Au1 Ca1 In3 (space group I4mm) by DFT (PBEsol) => bulk modulus B 58 GPa
Mn1 V4 (space group R-3m) by MACE-MPA-0 (machine-learned potential) => bulk modulus B 205 GPa
Ba2Mg2AsSbF2 (space group P4mm) by DFT (PBEsol) => bulk modulus B 45 GPa
Mo1 Si2 Zr2 (space group C2/m) by MACE-MPA-0 (machine-learned potential) => bulk modulus B 168 GPa